Calculated properties

| Compound | Case | Method | Remark | Result |
|---|---|---|---|---|
| α-cristobalite SiO2(101) with single silanols (one OH per surface Si) at 4.9 per nm² | reaction O-HfCl3* + Me2NNH2 → O-HfCl2(NHNMe2)* + HCl (co-reactant's ligand exchange; following O-H* + HfCl4 → O-HfCl3* + HCl; the grafted Hf is bonded to one O and one OH of the surface), 1.63 nm² surface cell | r2SCAN+rVV10 | - | zero-point correction to the adsorption energy before reaction 0.09 eV; zero-point correction to the reaction energy (from the separated reactants to the separated products) -0.11 eV |
| clean (0001) surface of Co | reaction MoO2Cl2 → MoOCl2* + O* (dissociative adsorption), 0.84 nm² surface cell | r2SCAN+rVV10 | - | zero-point correction to the adsorption energy before reaction -0.01 eV |
| Si0.5Ge0.5(100)(2×1) with two H per dimer (one on each atom) | etch step (*Ge)(*GeH)(*Si)SiH + HCl(g) → (*Ge)(*GeH)SiHCl + *SiH (HCl breaking the Si-Si back bond), Si site, nearest neighbors before the step: H 1.49 Å, Si 2.36 Å, Ge 2.40 Å, Ge 2.45 Å, bond broken: 2.36 Å, cell area: 1.22 nm² | r2SCAN+rVV10 | one random arrangement of the alloy | zero-point correction to the adsorption energy before reaction 0.03 eV; zero-point correction to the reaction energy (from the separated reactants to the product) 0.07 eV |
| LaF3(0001) | ligand transfer F* + Hhfac → hfac* + HF, which hands hfac to a top La atom (originally bonded to 9 F), 1.33 nm² surface cell | r2SCAN+rVV10 | - | zero-point correction to the adsorption energy before reaction 0.03 eV; zero-point correction to the reaction energy (from the separated reactants to the separated products) -0.08 eV |
| adsorbate-free MgO(100) | etch step SF4(g) → F (on 1 Mg) + SF3 (on 2 Mg and 1 O) (SF4 breaking its S-F bond), 1.41 nm² surface cell | r2SCAN+rVV10 | the path starts from an adduct | zero-point correction to the adsorption energy before reaction 0.01 eV |
| H-covered Ge(111) | reaction Ge2H6(g) + H* → GeH3* + GeH4(g) (exchange with a surface group; the molecule's Ge atom gives one of its own H atoms to the leaving group, and takes the surface's) at a surface Ge atom, 1.25 nm² surface cell | r2SCAN+rVV10 | - | zero-point correction to the adsorption energy before reaction 0.02 eV; zero-point correction to the reaction energy (from the separated reactants to the separated products) -0.01 eV |
| adsorbate-free TiN(100) | etch step *Ti + *NH2 + HF(g) → *Ti-F + NH3(g) (HF turning NH2 into NH3; once the site has reacted with 2 HF), 1.16 nm² surface cell | r2SCAN+rVV10 | - | zero-point correction to the adsorption energy before reaction 0.08 eV; zero-point correction to the reaction energy (from the separated reactants to the separated products) 0.02 eV |
| uncovered β-Ga2O3(010) | reaction MoO2Cl2 → MoO2Cl* + Cl* (dissociative adsorption), 1.37 nm² surface cell | r2SCAN+rVV10 | - | zero-point correction to the adsorption energy before reaction 0.05 eV; zero-point correction to the reaction energy (from the separated reactants to the product) 0.04 eV |
| 4H-SiC(0001), with one H on each top Si atom | reaction Si-H* + Hf(NMe2)4 → Si-Hf(NMe2)3* + HNMe2 (ligand exchange on a hydrogen-ended surface), 0.98 nm² surface cell | r2SCAN+rVV10 | on the hexagonally stacked one of this polytype's two terraces | zero-point correction to the adsorption energy before reaction 0.01 eV; zero-point correction to the reaction energy (from the separated reactants to the separated products) 0.07 eV |
| F-terminated α-Al2O3(0001) (15.3 F/nm²) | ligand transfer F* + Hacac → acac* + HF, which hands acac to a top Al atom (originally bonded to 3 O and 3 F), 1.37 nm² surface cell | r2SCAN+rVV10 | - | zero-point correction to the adsorption energy before reaction 0 eV |
| otherwise H-terminated Si(001)-(2×1) with rebonded SB steps | reaction GeCl2(g) → GeCl2* (addition to dangling bonds; the Ge atom bridges the two sites) at the two atoms of the upper terrace's last dimer (bare Si and bare Si), 4.73 nm² surface cell | r2SCAN+rVV10 | one of the step's bonds has already formed | zero-point correction to the adsorption energy before reaction 0.02 eV |
| Ru(0001) with a 0.25 ML p(2×2) O overlayer in hcp hollow sites | reaction ZnEt2 → ZnEt* + Et* (dissociative adsorption), 1.01 nm² surface cell | r2SCAN+rVV10 | crowded by its periodic images | zero-point correction to the adsorption energy before reaction -0.03 eV |
| Ir(111), with a quarter layer of O in fcc hollows (2×2) | etch step *Ir + *OH + HBr(g) → *Ir-Br + H2O(g) (HBr turning OH into H2O; once the site has reacted with 1 HBr), 1.02 nm² surface cell | r2SCAN+rVV10 | the reference surface relaxed to a lower form | zero-point correction to the adsorption energy before reaction 0.07 eV; zero-point correction to the reaction energy (from the separated reactants to the separated products) 0.09 eV |
| MgCl2(10-14) | ligand transfer Cl* + Al(CH3)3 → CH3* + AlCl(CH3)2, which hands CH3 to a top Mg atom (originally bonded to 5 Cl), 1.56 nm² surface cell | r2SCAN+rVV10 | - | zero-point correction to the adsorption energy before reaction 0.08 eV; zero-point correction to the reaction energy (from the separated reactants to the separated products) 0.00 eV |
| β-Si3N4(0001) surface without terminating groups | etch step *NH + HF(g) → F (on 1 Si) + *NH-H (HF splitting its H-F bond; once the site has reacted with 1 HF), 1.50 nm² surface cell | r2SCAN+rVV10 | the surface is metastable, as it has a lower form | zero-point correction to the adsorption energy before reaction 0.06 eV; zero-point correction to the reaction energy (from the separated reactants to the product) 0.18 eV |
| clean GaAs (110) facet | reaction Mg(C5H5)2(g) → MgC5H5* + C5H5* (dissociative adsorption; MgC5H5 goes to the As atom and C5H5 to the Ga atom) at two bonded surface atoms (bare Ga and bare As), 1.35 nm² surface cell | r2SCAN+rVV10 | - | zero-point correction to the adsorption energy before reaction 0.01 eV; zero-point correction to the reaction energy (from the separated reactants to the product) -0.01 eV |